At the r2SCAN+rVV10 level, a film of trigonal Ta2C (10-10) on tetragonal Ni3P (101) shows a work of separation (WoS) of 4.79 J m⁻², a minimum interfacial distance of 1.97 Å and a work function of Ta2C minus that of Ni3P of -0.87 eV.